Calculated properties

(101) face of alpha-cristobalite SiO₂ with 2.4 O-bound trimethylsilyl groups and 2.4 OH groups per square nanometre, C atom (in a molecule with no bond to the surface; bonded to N and 3 C; one of 2 alike) of intact adsorbed W(NtBu)2(NMe2)2, θ = 0.61 nm⁻² by r2SCAN ΔSCF on r2SCAN+rVV10 geometries (remark: its lab check passed, but had no case like this; one of several forms of this termination) → C 1s BE (vs. E_vac of the adsorbate-free surface, one-point calibration to experiment) 290.41 eV
zinc-blende GaAs (F-43m, No. 216), Cr_Ga, charge 0, spin 3/2, about C3v symmetry, nucleus: As with 4 Ga at 2.45 Å, 6.14 Å from the atom with the most spin, mean of 3 alike by DD-PBE0 on HSE06 geometries → CQ(⁷⁵As) -3.60 MHz, atomic spin population (Voronoi partitioning) 0.003 electrons
HF-induced Y–O bond scission in Y(OH)₂(H₂O)-OSi(OH)₃ (a cluster representing yttrium silicate) in water, microsolvated by 3 extra waters, 1 mol/L etchant, metal binds the entering ligand first by PBE0-D3(BJ)/SMD//B3LYP-D4 (remark: this method missed its lab check; the change with temperature is unreliable; the metal has fewer neighbors than in many solids, so may react far more easily than its film; the metal may hold too few waters; ωB97M-V's barriers on metals are below measured ones; forms with a further bridge, which can be much lower, were left out) → log10 of the Eyring rate constant per bond (s⁻¹) at 80 °C and 1 M etchant 7.8
gaseous WF5, name: tungsten pentafluoride by binary-encounter-Bethe (BEB) theory on G0W0 levels//ωB97X-D3(BJ) (remark: not checked against measurements) → maximum total electron-impact ionization cross section 9.99 Å², electron ionization (EI) cross-section peak energy 114 eV
*CH₃CH₂I → *CH₃CHI + *H on CO*-precovered Ru(0001), 9.8 CO* nm⁻², lateral cell area: 1.02 nm² by optB88-vdW//rev-vdW-DF2 (remark: the same calculation in rev-vdW-DF2 missed its lab check on clean surfaces' barriers; the clean surface's value is doubtful; further bonds break past the saddle) → ΔETS relative to the clean surface (gas-phase reference for both) 1.11 eV
zinc-blende SiC, vanadium-for-silicon substitution, 3C polytype, charge 0, spin 1/2, about D2d symmetry, nucleus: Si with 4 C at 1.89 Å, 4.36 Å from the atom with the most spin, mean of 4 alike by HSE06 (remark: the isotropic part lacks core polarization) → Si-29 contact hyperfine constant -0.77 MHz, anisotropic HF interaction constant b for ²⁹Si (defined by A∥ = a + 2b) -0.21 MHz
AlI₂* → AlI* + I* step on a η2-CuAl(001) slab with Al/Cu termination, Miller indices referred to axes b < c < a by harmonic transition-state theory on RPBE//rev-vdW-DF2 → log10 k_fwd (s⁻¹) at 200 °C 10.8, log10 k_fwd (s⁻¹) at 300 °C 11.1, log10 k_fwd (s⁻¹) at 400 °C 11.3, base-10 logarithm of the per-site reverse rate constant in s⁻¹ at 300 °C and unit coverages 9.8
a 4-atom Mn cluster on a free monolayer of MoS2, with one top S in 16 missing, unreacted with the surface by r2SCAN+rVV10 (remark: this method missed its lab check; its magnetic state differs between methods; the flat form isn't level) → energy difference between heaped or upright and flat-lying structures (former minus latter) 0.09 eV